Computed values

Q: What does the RPA on formation and cohesion (on r2SCAN's orbitals) give for PbPo [Fm-3m]?
A: The formation energy E_f at the RPA level is -0.33 eV atom⁻¹ and the RPA atomization energy per atom is 2.96 eV atom⁻¹.